Crystal & Symmetry & Case & Method & Result \\
\hline
Pt-Cd-Zn compound PtCd₂Zn & P4/mmm & +2% uniaxial strain along [001] & SevenNet-l3i5 (machine-learned potential) & strain-induced change in total energy 1.453 meV per atom; σ_uniaxial (tensile > 0) 1.191 GPa \\
PtSSe & - & sheet, +1% biaxial strain in its plane & GFN1-xTB (tight binding) & strain-induced change in total energy 1.736 meV per atom; average in-plane stress (tensile positive) 0.709 N/m \\
Zr-Ni-Zn compound ZrNi₄Zn & F4̄3m & -0.8% biaxial strain in the (110) plane & PET-OMat-S (machine-learned potential) & strain-induced change in total energy 1.495 meV per atom; mean biaxial stress (tension positive) -2.350 GPa \\
CdInTeSe & P4/mmm & +1.5% uniaxial strain along [110] & CHGNet 0.3.0 (machine-learned potential) & strain-induced change in total energy -0.596 meV per atom; σ_uniaxial (tensile > 0) -0.408 GPa \\
WMoS2Se2 & - & sheet, +0.8% biaxial strain in its plane & Stillinger-Weber (force field) & strain-induced change in total energy 1.656 meV per atom; average in-plane stress (tensile positive) 1.090 N/m \\
GeSb₂SeTe₃ & - & sheet, +4% biaxial strain in its plane & r²SCAN & strain-induced change in total energy 22.93 meV per atom; average in-plane stress (tensile positive) 4.137 N/m \\
La2Ti2O7 & Cmc21 & +2% biaxial strain in the (001) plane & GGA-PBEsol & strain-induced change in total energy 6.907 meV per atom; mean biaxial stress (tension positive) 4.442 GPa \\
zinc-blende ZnS & - & -2.4% uniaxial strain along [110] & r²SCAN & strain-induced change in total energy 3.839 meV per atom; σ_uniaxial (tensile > 0) -2.492 GPa \\
MgZnO₂ (magnesium zinc oxide) & R3m & +2.4% biaxial strain in the (0001) plane & PET-OMat-S (machine-learned potential) & strain-induced change in total energy 10.46 meV per atom; mean biaxial stress (tension positive) 5.507 GPa \\
SnSi₃Ge₄ & Pmm2 & -1.5% biaxial strain in the (001) plane & GFN1-xTB (tight binding) & strain-induced change in total energy 3.616 meV per atom; mean biaxial stress (tension positive) -1.572 GPa \\
Hg₇ZnSe₃Te₅ & R3m & +2.25% biaxial strain in the (0001) plane, other dimensions held & GGA-PBEsol & strain-induced change in total energy 9.686 meV per atom; mean biaxial stress (tension positive) 2.103 GPa \\
BaBPF10 & P-62m & +1.5% biaxial strain in the (0001) plane, other dimensions held & PET-OMAD-S (machine-learned potential) & strain-induced change in total energy 1.468 meV per atom; mean biaxial stress (tension positive) 1.003 GPa \\
NiO (nickel oxide) & R3̄m & -1.5% uniaxial strain along [11-20] & PET-OMat-S (machine-learned potential) & strain-induced change in total energy 1.533 meV per atom; σ_uniaxial (tensile > 0) -3.461 GPa \\
SnGeO₂ & P4/nmm & +3% uniaxial strain along [110] & optB88-vdW & strain-induced change in total energy 7.531 meV per atom; σ_uniaxial (tensile > 0) 4.805 GPa \\
half-Heusler MgAuSn & - & +2.4% uniaxial strain along [110] & PET-OMAD-S (machine-learned potential) & strain-induced change in total energy 3.285 meV per atom; σ_uniaxial (tensile > 0) 2.015 GPa \\
zinc-blende BP & - & -1.5% uniaxial strain along [111], other dimensions held & GGA-PBEsol & strain-induced change in total energy 3.520 meV per atom; σ_uniaxial (tensile > 0) -6.525 GPa \\